DFT results

orthorhombic BiHfS3 in No. 62; r2SCAN+rVV10; density of states at the Fermi level with spin-orbit coupling: 0.34 per eV per atom
orthorhombic GaGeTe3Tl in No. 63; r2SCAN+rVV10; density of states at the Fermi level with spin-orbit coupling: 0.016 per eV per atom
HfFe2Pd9 in P4/mmm; DFT-r2SCAN; density of states at the Fermi level with spin-orbit coupling: 0.40 per eV per atom
cubic AgF6Fr2Pb in No. 225; DFT-r2SCAN; density of states at the Fermi level with spin-orbit coupling: 0.16 per eV per atom
ThSc3Ru4 in R-3m; DFT-r2SCAN; density of states at the Fermi level with spin-orbit coupling: 0.44 per eV per atom
rhombohedral Ge3La8PTe4 in No. 166; r2SCAN+rVV10; density of states at the Fermi level with spin-orbit coupling: 0.21 per eV per atom
monoclinic Ca8Pt2Si in No. 8; DFT-r2SCAN; density of states at the Fermi level with spin-orbit coupling: 0.47 per eV per atom; cohesive energy including spin-orbit coupling: 3.37 eV per atom
tetragonal Al2Au9Ca in No. 141; DFT-r2SCAN; density of states at the Fermi level with spin-orbit coupling: 0.33 per eV per atom
Zr8Pt3Ag in P4/mmm; DFT-r2SCAN; density of states at the Fermi level with spin-orbit coupling: 0.49 per eV per atom
Y6Ge2Te3S in C2/m; r2SCAN+rVV10; density of states at the Fermi level with spin-orbit coupling: 0.32 per eV per atom
TaMnPd14 in P4/mmm; DFT-r2SCAN; density of states at the Fermi level with spin-orbit coupling: 0.79 per eV per atom
orthorhombic Cs2Cu2NbTe4 in No. 21; r2SCAN+rVV10; density of states at the Fermi level with spin-orbit coupling: 0.24 per eV per atom
rhombohedral Bi3SeTe4Y8 in No. 166; r2SCAN+rVV10; density of states at the Fermi level with spin-orbit coupling: 0.36 per eV per atom
PtZnAl in Cmcm; DFT-r2SCAN; density of states at the Fermi level with spin-orbit coupling: 0.28 per eV per atom; cohesive energy including spin-orbit coupling: 4.07 eV per atom
orthorhombic Au2CaMg5 in No. 71; DFT-r2SCAN; density of states at the Fermi level with spin-orbit coupling: 0.43 per eV per atom
orthorhombic Cr5IrV6 in No. 71; DFT-r2SCAN; density of states at the Fermi level with spin-orbit coupling: 0.58 per eV per atom; cohesive energy including spin-orbit coupling: 4.47 eV per atom
Cs2AgU3Se8 in Cm; r2SCAN+rVV10; density of states at the Fermi level with spin-orbit coupling: 0.06 per eV per atom
tetragonal MoSn2Ti5 in No. 139; DFT-r2SCAN; density of states at the Fermi level with spin-orbit coupling: 0.79 per eV per atom
tetragonal CoPtZn2 in No. 123; DFT-r2SCAN; density of states at the Fermi level with spin-orbit coupling: 0.29 per eV per atom; cohesive energy including spin-orbit coupling: 3.47 eV per atom
La6Pt5Cu in P-1; DFT-r2SCAN; density of states at the Fermi level with spin-orbit coupling: 0.62 per eV per atom; cohesive energy including spin-orbit coupling: 5.35 eV per atom
trigonal CsCu2Sb2Y in No. 164; r2SCAN+rVV10; density of states at the Fermi level with spin-orbit coupling: 0.16 per eV per atom
trigonal NiNp2O9Rb3 in No. 164; r2SCAN+U; density of states at the Fermi level with spin-orbit coupling: 0.74 per eV per atom
tetragonal BIrMgRh2 in No. 123; DFT-r2SCAN; density of states at the Fermi level with spin-orbit coupling: 0.49 per eV per atom; cohesive energy including spin-orbit coupling: 5.34 eV per atom
rhombohedral CuInSTe in No. 160; r2SCAN+rVV10; density of states at the Fermi level with spin-orbit coupling: 0.19 per eV per atom